Calculated properties

Compound & Symmetry & Method & Result \\
\hline
Ba$_{2}$PtIn$_{7}$ intermetallic & No. 115 & r²SCAN & states at Fermi level with spin-orbit coupling 0.44 per eV per atom \\
LaAuZn$_{3}$ intermetallic & No. 107 & r²SCAN & states at Fermi level with spin-orbit coupling 0.71 per eV per atom \\
Heusler DyAu2In & - & r²SCAN & states at Fermi level with spin-orbit coupling 0.37 per eV per atom \\
Sc$_{4}$ZrAu$_{5}$ intermetallic & No. 47 & r²SCAN & states at Fermi level with spin-orbit coupling 0.61 per eV per atom \\
PtCu$_{5}$Au$_{4}$ intermetallic & No. 123 & r²SCAN & states at Fermi level with spin-orbit coupling 0.31 per eV per atom \\
DyPtP & P-6m2 & r²SCAN & states at Fermi level with spin-orbit coupling 0.37 per eV per atom \\
Ba2PtCu & P21/m & r²SCAN & states at Fermi level with spin-orbit coupling 0.57 per eV per atom \\
In$_{6}$GaSn$_{2}$ intermetallic & No. 164 & r²SCAN & states at Fermi level with spin-orbit coupling 0.56 per eV per atom \\
Li4RhAgSn2 & P-4m2 & r²SCAN & states at Fermi level with spin-orbit coupling 0.35 per eV per atom \\
Ta$_{3}$VCr$_{7}$Al intermetallic & No. 156 & r²SCAN & states at Fermi level with spin-orbit coupling 0.68 per eV per atom; cohesive energy with spin-orbit coupling 4.55 eV/atom \\
AcCI & No. 12 & r2SCAN+rVV10 & states at Fermi level with spin-orbit coupling 0.29 per eV per atom \\
tungsten nickel germanide (WNi$_{14}$Ge) & No. 123 & r²SCAN & states at Fermi level with spin-orbit coupling 1.13 per eV per atom \\